Simulation summary

TiSi3C4 [P3m1] | PBE | unit-cell parameter a: 3.140 angstrom | unit-cell parameter c: 10.45 angstrom | density: 3.353 g/cm^3 | mean nearest-neighbour distance: 1.915 angstrom